an O vacancy with added H near the interface of amorphous SiO2 on β-Ga2O3(-201), 1.0 Å into the β-Ga2O3 from interface 1
functional: HISS
remark: one site in one model; a nearby site is lower; a lower state of another sort isn't counted; the passivant doesn't stay bonded at the defect; includes a wider rearrangement of the stack; its depth differs with its charge; not checked against measurements
binding energy (positive if bound) relative to a free H atom (Fermi level at the VBM of β-Ga2O3): 7.38 eV
binding energy (positive if bound) relative to a free H atom (Fermi level at mid-gap of β-Ga2O3): 4.71 eV

O-vacancy center plus extra H in the near-interface region of the HfO2/Si(001) structure, 6.5 Å into the amorphous HfO2 from interface 1, the upper (001) face of Si against HfO2
functional: r2SCAN
remark: one site in one model; a lower structure may be missing; not checked against measurements
dissociation energy to release a free H atom with the Fermi level at the VBM of Si (positive if bound): 3.15 eV
H binding energy with respect to the isolated atom, Fermi energy at the centre of the Si band gap (positive if binding is favourable): 3.53 eV

C_O with added H near the a-Al2O3/a-InGaZnO4 interface, 0.1 Å into the amorphous InGaZnO4 from interface 2
functional: HSE06
remark: one site in one model; includes a wider rearrangement of the stack; an unsure charge correction; its depth differs with its charge; not checked against measurements
binding energy of H relative to a free H atom (positive if bound), charge state +4 before and after binding: 1.67 eV
binding energy of H relative to a free H atom (positive if bound), charge state +2 before and after binding: 2.36 eV

near-interface V_As plus H for Al2O3 on Ga-terminated GaAs(001), 1.7 Å into the GaAs from interface 1, the upper cation-terminated (001) face of GaAs against Al2O3
functional: HSE06
remark: one site in one model; the defect moves or rebonds away from this site; includes a wider rearrangement of the stack; its depth differs with its charge; not checked against measurements
binding energy of H relative to a free H atom (positive if bound), charge state -2 before and after binding: 3.02 eV

Pt on Si's site with added H near the interface of SiO2 on Si0.75Ge0.25(001) strained to Si, 3.4 Å into the Si0.75Ge0.25 from interface 1
functional: r2SCAN
remark: one site in one model; not checked against measurements
hydrogen binding energy referenced to the isolated atom in the n-type limit (Fermi energy at the CBM of Si0.75Ge0.25, positive if favorable): 2.61 eV

N_O with added H near the a-Al2O3/a-In3GaZn2O8 interface, 2.4 Å into the amorphous In3GaZn2O8 from interface 1
functional: HSE06
remark: one site in one model; includes a wider rearrangement of the stack; the passivant doesn't stay bonded at the defect; not checked against measurements
binding energy of H relative to a free H atom (positive if bound), charge state +1 before and after binding: 3.73 eV

O vacancy with added H near the amorphous SiO2/amorphous InGaZnO4 interface, 6.4 Å into the amorphous InGaZnO4 from interface 1
functional: HISS
remark: one site in one model; the defect moves or rebonds away from this site; a lower structure may be missing; the passivant doesn't stay bonded at the defect; includes a wider rearrangement of the stack; an unsure charge correction; its depth differs with its charge; not checked against measurements
energy required to remove the H atom to a free atom, with the Fermi level at the VBM of amorphous InGaZnO4: 5.83 eV
hydrogen binding energy (positive when bound, relative to the free atom) for a midgap Fermi level in amorphous InGaZnO4: 4.05 eV
binding energy of H relative to a free H atom (positive if bound), Fermi level at the CBM of amorphous InGaZnO4: 2.27 eV

an O vacancy with added H near the interface of SiO2 on the polar faces of GaN, 2.5 Å into the amorphous SiO2 from interface 1, the Ga face, (0001), of GaN against SiO2
functional: HSE06
remark: one site in one model; the passivant doesn't stay bonded at the defect; not checked against measurements
binding energy of H relative to a free H atom (positive if bound), charge state +1 before and after binding: 4.03 eV
hydrogen binding energy referenced to the isolated atom in the n-type limit (Fermi energy at the CBM of GaN, positive if favorable): 2.83 eV

N on Si's site with added H near the interface of pseudomorphic Si0.75Ge0.25 on Si(001), 0.3 Å into the Si from interface 1
functional: HISS
remark: one site in one model; not checked against measurements
binding energy of H relative to a free H atom (positive if bound), charge state 0 before and after binding: 3.02 eV
H BE w.r.t. isolated atom (Fermi level at Si0.75Ge0.25 VB maximum, positive = bound): 2.87 eV
binding energy relative to an isolated H atom with the Fermi level at midgap of Si0.75Ge0.25 (positive = bound): 3.02 eV
hydrogen binding energy referenced to the isolated atom in the n-type limit (Fermi energy at the CBM of Si0.75Ge0.25, positive if favorable): 2.76 eV

carbon in place of oxygen plus added hydrogen close to where amorphous Al2O3 meets the (001) surface of bixbyite-phase In2O3, 0.4 Å into the amorphous Al2O3 from interface 1
functional: HSE06
remark: one site in one model; the defect moves or rebonds away from this site; the passivant doesn't stay bonded at the defect; includes a wider rearrangement of the stack; an unsure charge correction; its depth differs with its charge; not checked against measurements
binding energy of H relative to a free H atom (positive if bound), charge state +6 before and after binding: 3.30 eV

P replacing one Si atom near the interface of the Al2O3/Si(001) stack after H addition, 3.2 Å into the Si from interface 1, the upper (001) face of Si against Al2O3
functional: r2SCAN
remark: one site in one model; includes a wider rearrangement of the stack; not checked against measurements
binding energy of H relative to a free H atom (positive if bound), charge state +1 before and after binding: 1.16 eV

N_O with added H near the a-Al2O3/a-InGa3Zn2O8 interface, 6.3 Å into the amorphous InGa3Zn2O8 from interface 1
functional: r2SCAN
remark: one site in one model; not checked against measurements
binding energy of H relative to a free H atom (positive if bound), charge state +1 before and after binding: 3.97 eV
binding energy of H relative to a free H atom (positive if bound), charge state 0 before and after binding: 4.19 eV

C_O with added H near the a-HfO2/a-In3GaZn2O8 interface, 2.5 Å into the amorphous In3GaZn2O8 from interface 1
functional: r2SCAN
remark: one site in one model; includes a wider rearrangement of the stack; its depth differs with its charge; not checked against measurements
binding energy of H relative to a free H atom (positive if bound), charge state +2 before and after binding: 2.05 eV

Ti_Si associated with H near the HfO2/SiO2/Si0.75Ge0.25(001) interface, Si0.75Ge0.25 strained to Si, 3.2 Å into the Si0.75Ge0.25 from interface 1, the upper (001) face of Si0.75Ge0.25 against SiO2
functional: HSE06
remark: one site in one model; the passivant doesn't stay bonded at the defect; includes a wider rearrangement of the stack; not checked against measurements
binding energy of H relative to a free H atom (positive if bound), charge state 0 before and after binding: 2.15 eV
H BE w.r.t. isolated atom (Fermi level at Si0.75Ge0.25 VB maximum, positive = bound): 2.42 eV

P on Si's site with added H near the interface of SiO2 on Si(001), 7.8 Å into the Si from interface 1
functional: HISS
remark: one site in one model; not checked against measurements
binding energy of H relative to a free H atom (positive if bound), charge state +1 before and after binding: 0.61 eV

La on Si's site with added H near the interface of nitrided SiO2 on the polar faces of 4H-SiC, 2.9 Å into the 4H-SiC from interface 1, the Si face, (0001), of 4H-SiC against nitrided SiO2
functional: r2SCAN
remark: one site in one model; not checked against measurements
binding energy of H relative to a free H atom (positive if bound), charge state +1 before and after binding: 2.40 eV
binding energy of H relative to a free H atom (positive if bound), charge state 0 before and after binding: 1.98 eV
binding energy of H relative to a free H atom (positive if bound), charge state -1 before and after binding: 0.93 eV
energy released on capture of an isolated hydrogen atom from vacuum (EF − EV = 0 in 4H-SiC): 2.40 eV
hydrogen binding energy referenced to the isolated atom (Fermi energy at the center of the 4H-SiC bandgap, positive if favorable): 1.51 eV
binding energy with respect to free atomic hydrogen for a Fermi level at the 4H-SiC conduction-band edge (positive means favourable): 0.93 eV